Computed values

crystal; space group; method; remark; result
Sr2MgAu4Sn3; P-4m2; r2SCAN; -; ΔE_f -0.6 eV per atom
tetragonal Sr2MgGe2O7; P-42_1m, #113; r2SCAN; -; "Bader partial charge averaged over Sr sites 1.67 e; Bader partial charge averaged over Mg sites 1.75 e; Bader partial charge averaged over Ge sites 2.40 e; Bader partial charge averaged over O sites -1.41 e"
monoclinic Ba2(ClO2)4·7H2O; C2/c, #15; r2SCAN+rVV10; -; "B/G 2.04; longitudinal sound velocity 4.23 km/s; transverse speed of sound 2.30 km/s; Debye velocity 2.57 km/s; Debye temperature 345 K; amorphous limit of the lattice thermal conductivity 1.0 W/mK"
hexagonal Y2AgAuO4; P-6m2, #187; r2SCAN; -; "B/G 4.09; longitudinal sound velocity 4.81 km/s; transverse speed of sound 2.07 km/s; Debye velocity 2.33 km/s; Debye temperature 273 K; amorphous limit of the lattice thermal conductivity 0.77 W/mK"
C14H11IN2S; P-1; HSE06; -; "calculated smallest valence-to-conduction band separation at the same k-point 3.44 eV; calculated E_g (with SOC) 3.37 eV; calculated smallest direct gap including spin–orbit coupling (SOC) 3.44 eV"
Mn3GeC; Cmcm; r2SCAN; metallic, and in good metals electrons carry most of the heat; "B/G 1.53; longitudinal sound velocity 5.84 km/s; transverse speed of sound 3.45 km/s; Debye velocity 3.82 km/s; Debye temperature 500 K; amorphous limit of the lattice thermal conductivity 1.4 W/mK"
orthorhombic NaMnSeS; Pmmn, #59; r2SCAN; -; "S NQCC (absolute value) 3.97 MHz; highest pure quadrupole resonance frequency of sulfur 2.03 MHz"
NH4Ti(C2O4)2·2H2O; P6422; r2SCAN+U+rVV10; -; net magnetic moment μ 0.0 μB per atom